We ran a collision-limit estimate on ωB97M(2)//PBE0-D3(BJ) with Lindemann falloff on the gas-phase reaction RuI3 → RuI2 + I (remark: not checked against measurements; spin-orbit coupling is treated only roughly) and found that its decadic logarithm of the maximum rate coefficient in s⁻¹ at 300 °C in 100 Pa of N2 is -3.3.
We ran HSE06 ΔSCF on r²SCAN+rVV10 geometries on an O atom (bonded to H and C) of gaseous ethanol (EtOH) (free gas-phase molecule) and found that its vacuum-referenced O 1s core-level binding energy calibrated against one experimental peak is 538.76 eV and its EB(O 1s) − EB(O 1s of O bonded to 2 H in gas-phase H2O) is -1.14 eV.
We ran r2SCAN on the [1-10]-axis Σ3 (552)/(112) asymmetric tilt CSL boundary in W (bcc) (remark: not checked against measurements) and found that its work of separation, W_sep is 5.18 J/m^2.
When HfCl4 on hydroxylated α-cristobalite SiO2(101) with 4.9 Q3 silanols per nm² (not dissociated, surface concentration 0.61E14 cm-2) is calculated with r²SCAN+rVV10 (remark: this method missed its lab check), the adsorption energy, negative when adsorption is favourable is -1.16 eV.
When a Zn atom (bonded to 3 O; to 4 O without the defect; 1.68 Å from the defect) at an O vacancy (charge 0; the missing O was bonded to 2 In and 1 Zn; nearest metals Zn at 1.7 Å, In at 1.9 Å, In at 2.1 Å, In at 3.3 Å and Zn at 3.5 Å) in amorphous In-Ga-Zn-O (In:Ga:Zn = 2:1:3) is calculated with LAK on r²SCAN geometries (remark: such values missed their lab check; a learned potential made the glass; it may ionize in a larger cell), the zinc-67 quadrupolar coupling C_Q is -20.9 MHz.
We ran HSE06 on the F–H complex (F_{O}–H_{i}) in polar orthorhombic HfO2 [#29] (ground-state structure at each charge state q) (remark: the pair may not be bound; not checked against measurements) and found that its (+2/0) level relative to the valence band maximum is 3.82 eV, its ∂(ε(+2/0) − E_VBM)/∂P is -1 meV/GPa and its pressure dependence of the (+2/0) level depth below EC, d(EC − ET)/dP is 10 meV/GPa.
When a vacancy on the In sublattice (V_{In}) in cubic In2O3 (on In bonded to 6 O at 2.18 Å on average, magnetization 1 μB per cell at charge -2 and 0 μB per cell at charge -3, not the lowest-energy form at charge -2) is calculated with DD-r²SCAN (remark: one charge is never the lowest (negative U); the host also self-traps holes; from an extrapolated curve; such barriers missed their lab check, and real ones can be far lower), the classical barrier to hole trapping by the defect in charge state -3, from configuration-coordinate curves is 0.47 eV.
When gaseous GaMe2(NMe2) (name: (dimethylamido)dimethylgallium) is calculated with ωB97M-V//ωB97X-D3(BJ), the vertical ionization potential is 7.89 eV.
When an N atom (in C6H18N3Si; bonded to 2 C and Si, and to Ru of the surface) of reacted SiH(NMe2)3 (split into C6H18N3Si (on Ru) and H (on Ru)) on bare RuAl(110) (coverage 1.00 per nm²) is calculated with r²SCAN ΔSCF on r²SCAN+rVV10 geometries (remark: its lab check passed, but had no case like this; other products may be lower), the N 1s core-electron binding energy (CEBE) from EF on a scale anchored to one measured line is 398.74 eV.
When a surface Ga atom (bonded to 5 O; 4.4 Å below the adsorbate-free surface's top heavy atom) beside intact adsorbed SiHCl3 on amorphous InGaZnO4 with 6.9 OH per nm² (coverage 0.86 per nm²) is calculated with r²SCAN ΔSCF on r²SCAN+rVV10 geometries (remark: its lab check passed, but had no case like this; one small patch, and a learned potential made the glass; the surface is metastable, as it has a lower form; at best metastable, as a reacted form is lower; a bond of the surface opens), the binding energy offset of the gallium 2p3/2 photoemission peak from the substrate's own peak is 0.11 eV, the initial-state contribution to the Ga 2p3/2 core-level shift relative to the substrate peak is -0.03 eV and the final-state (screening) contribution to the Ga 2p3/2 binding energy shift from the substrate line is 0.14 eV.
We ran BEEF-vdW on rescaled rev-vdW-DF2 geometries on substitutional In at the Al site 2.2 Å below the Al/Rh-terminated RhAl(110) surface (remark: the same calculation in rev-vdW-DF2 missed its lab check on pure metals) and found that its In-on-Al defect formation energy E_f (chemical potentials: gas-phase InH3 − 3/2 H2 for In, elemental solid for Al) is -0.04 eV and its solute segregation energy (zero at the corresponding site 4.3 Å deep, negative where this site is more stable) is -0.02 eV.
We ran RPBE//r²SCAN+rVV10 on the reaction Al* + 3 F* + Zn(C2H5)2(g) → Al vacancy + AlF2(C2H5)(g) + ZnF(C2H5)(g) at a top Al atom (originally bonded to 5 F) on amorphous AlF3 model (A = 1.39 nm² per surface cell) (remark: r2SCAN+rVV10 missed its lab check on which materials etch; one site of one small amorphous model) and found that its energy change of the overall reaction per etched atom is 2.89 eV.
When a bilayer of H-MoSTe (Te-Mo-S from the bottom) on WSe2 in AbA AcA stacking (registry given bottom first, anions in caps, strained to a shared lattice constant a) is calculated with optB86b-vdW (remark: not checked against measurements; sensitive to the choice of valence shells), the relative energy with respect to AbA BaB stacking is 78.21 meV per unit cell and the vertical separation between the closest atomic planes of neighboring layers is 3.936 Å.
We ran HSE06 at r²SCAN's lattice on the C–S complex (C_{Si}–S_{Si}) in c-Si (0 charge state, C_3v configuration) and found that its C–Si separation averaged over 3 neighbours of the defect's carbon atom (64-site supercell, single-k-point sampling) is 1.867 Å and its S–Si separation averaged over 3 neighbours of the defect's sulfur atom (64-site supercell, single-k-point sampling) is 2.305 Å.
When the initial uptake of tetrakis(ethylmethylamido)hafnium with no inhibitor on Cu2O(100) representing native copper oxide (bridging OH density 5.6 nm⁻²) versus a-SiO2 (OH density 4.1 nm⁻²) (precursor pressure at the surface 10 Pa) is calculated with transition-state theory on r²SCAN+rVV10 (no better than guessing on published processes) (remark: this method missed its lab check on sticking probabilities; first steps on ideal surfaces, not a film's selectivity; one patch of a glass that a learned potential made; the slab has a lower form; this approach missed its lab check on selectivity; uptake on SiO2 may be too high; uptake on oxidised Cu may be too high), the log10(rate on oxidised Cu / rate on SiO2) at 150 °C is 0.0, the log10(rate on oxidised Cu / rate on SiO2) at 250 °C is 0.0 and the log10(rate on oxidised Cu / rate on SiO2) at 350 °C is 0.0.
We ran ωB97M-V/SMD//B3LYP-D4 with 12 explicit outer waters on [Zr(C2H4NO2)(OH)3(H2O)](aq) + C2H5NO2 ⇌ [Zr(C2H4NO2)2(OH)2(H2O)2](aq) (ligand, in any protonation state: glycinate) (remark: not checked against measurements, and ωB97M-V/SMD's mean absolute error on binding constants is 1.8 log units) and found that its log10 equilibrium constant (25 °C) is 5.2 and its ΔG° of reaction at 25 °C is -29.6 kJ mol⁻¹.